formula & symmetry & case & functional & isotropic ¹³C hyperfine coupling constant [MHz] & dipolar part of the ¹³C hyperfine interaction, (A∥ − A_iso)/2 [MHz] & spin density integrated over the atom's Voronoi cell [electrons] \\
\hline
C & Fd-3m & Rh(C), charge 0, spin 1/2, about C3v symmetry, nucleus: C with 3 C at 1.48 to 1.52 Å and 1 Rh at 1.83 Å, 3.09 Å from the atom with the most spin, mean of 3 alike & PBEsol on HSE06 geometries & 0.66 & 3.02 & 0.031 \\
4H-SiC & - & Os(Si), 4H polytype, charge +2, spin 1, on the quasi-cubic site of Si, about C3v symmetry, nucleus: C with 4 Si at 1.88 to 1.89 Å, 4.8 Å from the atom with the most spin, mean of 3 alike & PBEsol on HSE06 geometries & 1.47 & 0.69 & 0.011 \\
α-Al2O3 & - & C(Al)–La(Al) complex, charge 0, spin 1/2, about C1 symmetry, nucleus: C with 3 O at 1.34 to 1.42 Å, part of the defect and with the most spin & PBEsol on HSE06 geometries & 622 & 67.5 & 0.640 \\